crystal & symmetry & system & method & remark & result & experimental value \\
\hline
Co$_2$AlSi & P4/mmm & - & GAM & - & magnetic moment per atom 0.30 Bohr magnetons per atom & - \\
W$_3$Ta & Pm-3n & - & OFR2 & - & cell volume per atom 16.5 Å^3/atom & - \\
ordered In$_{0.75}$Al$_{0.25}$N & P-43m & - & DFT-PBEsol & - & formation energy from the elements -0.32 eV per atom & - \\
WC-type niobium mononitride & P-6m2 & shear strain of +1.2% between the [11-20] and [0001] directions & DFT-HSE06 & without LO-TO splitting & ω$_{max}$(Γ) 572 cm^-1 & - \\
SrPbWMoO$_8$ & I-4 & at the lattice parameters of BaSrWMoO$_8$ & DD-RSH-CAM+SOC & - & computed E$_{gap}$ 5.71 eV & - \\
CaSn$_2$Sb & P4/mmm & under biaxial strain of -3% in the (001) plane & DFT-PBEsol & doubtful & Fermi-surface average of v$_F$ 7.852 10⁵ m/s; strain energy 14.75 meV atom⁻¹ & - \\
CrSnO$_2$ & P6$_3$/mmc & under biaxial strain of -0.75% in the (11-20) plane & DFT-HSE06 & - & computed E$_{gap}$ 0.00 eV & - \\
ordered Fr$_3$SI$_{0.5}$Br$_{0.5}$ & P-6m2 & - & DFT-r2SCAN & - & formation energy from the elements -1.36 eV per atom & - \\
Mg3Hg4S5Se2 & R3m & - & PET-OMAD-S (machine-learned potential) & - & VRH shear modulus G 12.95 GPa; Hill-averaged Young's modulus 35.99 GPa; elastic constant C$_{11}$ 74.21 GPa; elastic constant C$_{12}$ 49.81 GPa; elastic constant C$_{13}$ 40.09 GPa; elastic constant C$_{33}$ 80.16 GPa & - \\
ordered Sn$_{0.25}$Ge$_{0.25}$Si$_{0.5}$O$_2$ & Cmm2 & - & PET-MAD-S 1.6 (machine-learned potential) & - & lowest optical-branch frequency at the BZ center (negative for an imaginary mode) 177.5 cm^-1; average κ$_L$ at 300 K 19.42 W/(m·K); isotopically pure lattice thermal conductivity κ$_{pure}$ at 300 K, averaged over x, y and z 20.04 W/(m·K) & - \\
In$_6$GaAs$_7$ & R3m & - & PET-MAD-S 1.6 (machine-learned potential) & - & formation energy from the elements -0.38 eV per atom & - \\
ZrS$_3$ (zirconium trisulphide) & P2$_1$/m & under biaxial strain of -3.6% in the (001) plane & DFT (LDA) & - & computed E$_{gap}$ 0.41 eV & unstrained ZrS3 (ZrSe3 type, P21/m): optical gap 2.2 eV (optical absorption) \\